Al$_2$AuCa (Cmcm, no. 63)
functional: GGA-PBEsol
volume: 19.6 Å3/atom

ordered K$_{0.8}$Na$_{0.2}$At (R$\bar{3}$m, no. 166)
functional: HSE06 hybrid DFT
volume: 46.6 Å3/atom

BiCa$_2$F (P2$_1$/c, no. 14)
functional: PET-MAD-S 1.6+D3(BJ) (machine-learned potential)
volume: 26.2 Å3/atom

AgAl$_2$Au$_3$ (Amm2, no. 38)
functional: GAM
remark: doubtful: it relaxed to a cell whose proportions differ from the given one's by over 8%
volume: 17.1 Å3/atom

BiCs$_2$LaSe$_4$ (P2/m, no. 10)
functional: LAK
volume: 36.7 Å3/atom

Sc2Zr2Fe2Si3Ge (Cm)
functional: GGA-PBEsol
volume: 15.9 Å3/atom

BiIn$_3$S$_6$Sb$_2$ (Cm, no. 8)
functional: r²SCAN+rVV10
volume: 26.1 Å3/atom

Ag$_2$Ca$_3$F$_8$ (P2/m, no. 10)
functional: SevenNet-0 (machine-learned potential)
volume: 19.0 Å3/atom